Computed values

Within PBEsol, neutral antisite Sn on the Rh sublattice (Sn_Rh) in trigonal La3Rh2PtSn3 [P31m] (27-atom cell) is found to have an electronic DOS in a window of about ±0.4 eV centered on the Fermi energy of 0.399 states/eV per atom.
A neutral interstitial O atom (O_i) in tetragonal La2H5 [I4_1/amd] (28-atom cell) was studied in PBEsol (remark: doubtful: the average over energy may be far from the value at the Fermi level itself, and can even change the other way), where its electronic DOS in a window of about ±0.4 eV centered on the Fermi energy equals 0.143 states/eV per atom.
Within optB88-vdW, tetragonal ditungsten boride (W2B) [I4/mcm] is found to have an electronic DOS in a window of about ±0.4 eV centered on the Fermi energy of 0.553 states/eV per atom.
Within PBEsol, cubic AgTlVF6 [F-43m] is found to have an electronic DOS in a window of about ±0.4 eV centered on the Fermi energy of 0.467 states/eV per atom, a spin polarization P close to the Fermi level of 99.94 % and a largest single-site spin moment (m_max) of 0.783 μB.
monoclinic Fe2Pt5Ni3 [C2/m] was studied in PBEsol, where its electronic DOS in a window of about ±0.4 eV centered on the Fermi energy equals 1.054 states/eV per atom, its spin polarization P close to the Fermi level equals -24.12 % and its largest single-site spin moment (m_max) equals 3.005 μB.
Neutral interstitial Ir (Ir_i) in trigonal Ir2HgO6 [P-31m] (27-atom cell) was studied in AM05, where its electronic DOS in a window of about ±0.4 eV centered on the Fermi energy equals 0.617 states/eV per atom, its net spin magnetic moment per cell equals 0.000 μB and its largest single-site spin moment (m_max) equals 0.000 μB.
A neutral vacant Nb site (Va_Nb) (site 1 of 4) in monoclinic Zr3Nb4N7 [Cm] (42-atom cell) was studied in vdW-DF3-opt2, where its electronic DOS in a window of about ±0.4 eV centered on the Fermi energy equals 0.338 states/eV per atom.
Within BEEF-vdW, Mg14YSc [P4/mmm] is found to have an electronic DOS in a window of about ±0.4 eV centered on the Fermi energy of 0.529 states/eV per atom.